Computed values

[PBEsol ΔSCF on r²SCAN+rVV10 geometries] a-SiO₂ with OH coverage of 4.1 nm⁻², surface O atom (bonded to Si, and to Ta of the adsorbate; 0.4 Å below the adsorbate-free surface's top heavy atom) beside reacted Ta(NMe2)5 (turned into C10H31N5Ta (with H from the slab, on O)), 0.69 nm⁻² coverage (remark: its lab check passed, but had no case like this; one small patch, and a learned potential made the glass; the surface is metastable, as it has a lower form; other products may be lower): core-level O 1s binding energy (from the vacuum level of the adsorbate-free surface, calibrated to one measured line) = 536.15 eV, core-level O 1s binding-energy shift (relative to the substrate's own line) = -2.01 eV